Simulation summary

| crystal | space group | theory | result |
|---|---|---|---|
| intermetallic Sc6Ir2Ga | #71 | r2SCAN meta-GGA | first-neighbor distance r(Sc–Ir) 2.58 Å; first-neighbor distance r(Sc–Ga) 2.91 Å |
| scandium indium tin chloride ScInSnCl6 | #149 | r2SCAN+rVV10 | first-neighbor distance r(Sc–Cl) 2.50 Å; first-neighbor distance r(Sn–Cl) 2.82 Å; first-neighbor distance r(In–Cl) 3.12 Å |
| intermetallic Ca2Au4Zn3Al | #115 | r2SCAN meta-GGA | first-neighbor distance r(Au–Zn) 2.51 Å; first-neighbor distance r(Au–Al) 2.59 Å; first-neighbor distance r(Ca–Zn) 3.30 Å |
| intermetallic La2Au3Ga6 | #189 | r2SCAN meta-GGA | distance between nearest gallium atoms 2.56 Å; first-neighbor distance r(Au–Ga) 2.57 Å; first-neighbor distance r(La–Au) 3.32 Å |
| intermetallic Sr2Mg15Al2 | #166 | r2SCAN meta-GGA | distance between nearest aluminum atoms 2.77 Å; distance between nearest magnesium atoms 2.98 Å; first-neighbor distance r(Sr–Al) 3.64 Å |
| intermetallic Sc2NbZn | #123 | r2SCAN meta-GGA | first-neighbor distance r(Sc–Zn) 2.89 Å; first-neighbor distance r(Sc–Nb) 3.07 Å |
| CaVRh2 | P4/mmm | r2SCAN meta-GGA | first-neighbor distance r(V–Rh) 2.56 Å; distance between nearest calcium atoms 3.03 Å |
| CaSbO2At | #63 | r2SCAN meta-GGA | first-neighbor distance r(Sb–O) 2.12 Å; first-neighbor distance r(Ca–O) 2.38 Å; first-neighbor distance r(Ca–At) 3.46 Å |
| intermetallic LaNi3Pd2 | #191 | r2SCAN meta-GGA | distance between nearest nickel atoms 2.56 Å; first-neighbor distance r(Ni–Pd) 2.58 Å; first-neighbor distance r(La–Pd) 2.96 Å |
| intermetallic ZrSn2 | #180 | r2SCAN meta-GGA | first-neighbor distance r(Zr–Sn) 3.02 Å |
| Sr3BO5 | #140 | r2SCAN meta-GGA | first-neighbor distance r(B–O) 1.48 Å; first-neighbor distance r(Sr–O) 2.49 Å |
| P | #38 | r2SCAN+rVV10 | distance between nearest phosphorus atoms 2.14 Å |
| cesium manganese uranium sulfide CsMnUS4 | #11 | r2SCAN+rVV10 | first-neighbor distance r(Mn–S) 2.27 Å; first-neighbor distance r(U–S) 2.65 Å; first-neighbor distance r(Cs–S) 3.39 Å |
| intermetallic Ti2MoAu | #123 | r2SCAN meta-GGA | first-neighbor distance r(Ti–Mo) 2.70 Å; first-neighbor distance r(Ti–Au) 2.83 Å |
| LaYAg | Cmcm | r2SCAN meta-GGA | first-neighbor distance r(Y–Ag) 3.01 Å; first-neighbor distance r(La–Ag) 3.34 Å |
| Ba2Au3GaAl4 | P-4m2 | r2SCAN meta-GGA | first-neighbor distance r(Au–Al) 2.65 Å; first-neighbor distance r(Ga–Al) 2.68 Å; first-neighbor distance r(Ba–Al) 3.48 Å |